First-principles data

initially bare wurtzite ZnO(10-10), after replacing 1.5 O per nm² by 2 Cl each, 1.34 nm² cell by r2SCAN+rVV10 (remark: from a provisional projection) -> mean Cl-Zn ICOHP for added Cl bonded to 2 Zn -1.74 eV, mean Cl-Zn bond order (ICOBI) for added Cl bonded to 2 Zn 0.28